Simulation summary

| Crystal | Symmetry | Method | Formation energy [eV/atom] |
|---|---|---|---|
| ordered Hf$_{2}$In$_{0.5}$Ga$_{0.5}$ | C2/m | HSE06 | -0.28 |